With DFT (r2SCAN), we obtain for V₁₂IrSn₃ in Pmmm, no. 47 a largest magnetic moment from the spin density integrated over an atomic sphere of 1.19 Bohr magnetons.